First-principles data

compound, symmetry, theory, vL (polycrystal) [km/s], isotropic aggregate VS [km/s], Debye temperature (elastic) [K]
ZrPd₅, "F4̄3m, No. 216", PET-OMat-S (machine-learned potential), 4.788, 2.391, 313.0
antiperovskite Fe₃ZnN, -, MACE-MPA-0 (machine-learned potential), 5.958, 3.226, 486.0